{"compound": "Cu substituting for Al at the Σ7 (321)[1̄11] symmetric tilt grain boundary in CsCl-type RuAl", "system": "replacing the most tightly squeezed aluminum atom, one solute atom for every 1.00 nm²", "method": "r²SCAN", "remark": "not checked against measurements", "E_seg relative to a substitutional site in bulk RuAl (negative if bound) [eV]": -0.26}